Calculated properties

When COOH adsorbed on Rh(211) precovered with 1.7 acac per nm² (1.78 nm² cell, acac: acetylacetonate) is calculated with rev-vdW-DF2 (remark: this method missed its lab check on clean surfaces), the reaction energy to form it from the gases H2O, CH4 and H2 is 0.65 eV.